| Compound | Symmetry | Method | Result |
|---|---|---|---|
| Zn3SSe2 | P3m1 | PBEsol | lowest zone-center optical phonon frequency (negative if imaginary) 33.64 1/cm; average κ_L at room temperature 13.63 W/mK; κ_L perpendicular to c at room temperature 14.94 W/mK; isotropic average of the lattice thermal conductivity tensor at room temperature in the absence of isotopic disorder 14.18 W/mK |
| Sr3CaMg2 | P4/mmm | r2SCAN | DOS within ~0.2 eV of E_F 0.940 states/eV per atom; intraband plasma frequency ω_p (isotropic average) 3.617 eV; in-plane Drude plasma frequency 3.775 eV; direction-averaged ρλ 18.55 10⁻¹⁶ Ω m²; ρλ figure of merit for basal-plane transport 17.67 10⁻¹⁶ Ω m²; c-axis resistivity–mean free path product 20.60 10⁻¹⁶ Ω m² |